*CHC(CF3)O → *CC(CF3)O + *H over Ir(100) by r²SCAN+rVV10//rev-vdW-DF2 (remark: the same calculation in rev-vdW-DF2 missed its lab check) → activation barrier from the adsorbed reactant 1.03 eV
CH3CH(CH3)OH(ads) → CH3CH(CH3)O(ads) + H(ads) on Ru(0001) with 1.3 nm⁻² of preadsorbed 2,4-dimethylpentadienyl, 1.59 nm² cell, dmpd: 2,4-dimethylpentadienyl by optB88-vdW//rev-vdW-DF2 (remark: the same calculation in rev-vdW-DF2 missed its lab check on clean surfaces' barriers) → activation barrier from the adsorbed reactant 0.64 eV
the reaction cyclo[C(CH2CH3)CH2CH2CHCH]* → EtCpH* + H* on Rh(100), EtCpH: 1-ethylcyclopentadiene by r²SCAN+rVV10//rev-vdW-DF2 (remark: the same calculation in rev-vdW-DF2 missed its lab check) → activation barrier from the adsorbed reactant 0.09 eV
the reaction NH3* → NH2* + H* on Mo(110) precovered with 1.7 acac per nm², 1.75 nm² cell, acac: acetylacetonate by rev-vdW-DF2 (remark: this method missed its lab check on clean surfaces' barriers; the search may have missed a lower arrangement of the layer) → activation barrier from the adsorbed reactant 0.75 eV, reverse activation barrier from the separately adsorbed products 1.76 eV
the reaction Hf(NH2)Br2* → Hf(NH2)Br* + Br* on Hf/N-terminated HfN(100) by r²SCAN+rVV10//rev-vdW-DF2 (remark: the same calculation in rev-vdW-DF2 missed its lab check) → activation barrier from the adsorbed reactant 0.23 eV
CH2NH* → CH2N* + H* on the Al-terminated NiAl(100) surface by r²SCAN+rVV10//rev-vdW-DF2 (remark: the same calculation in rev-vdW-DF2 missed its lab check) → activation barrier from the adsorbed reactant 2.01 eV, energy of the transition state relative to the gas-phase reactant -1.06 eV